Calculated properties

Cu2SnS3 in #44, (001) biaxial strain, ε = -1%
functional: hybrid DFT (HSE06)
E(ε) − E(0): 1.076 meV atom⁻¹
mean biaxial stress (tension positive): -0.837 GPa

Ti2V3 in #69
functional: hybrid DFT (HSE06)
ΔE_f: 0.1 eV/atom

Zr5In3 in Cmmm
functional: DFT (r2SCAN)
D_calc: 7.461 g/cm³
average nearest-neighbor distance ⟨d_NN⟩: 3.120 Å
lattice parameter a: 8.912 Å
cell length b: 8.941 Å
cell length c: 4.472 Å
⟨d_NN⟩ (Zr site, 12-fold coordination): 3.155 Å

3C-SiC in #216, (111) biaxial strain, ε_∥ = +4.5%, ε_⊥ = 0
functional: MEAM (force field)
E(ε) − E(0): 65.65 meV atom⁻¹
mean biaxial stress (tension positive): 20.56 GPa